Calculated properties

| Compound | Symmetry | Functional | Volume [Å3/atom] |
|---|---|---|---|
| In₂Ga₃AlN₆ | P3m1 | PBEsol | 10 |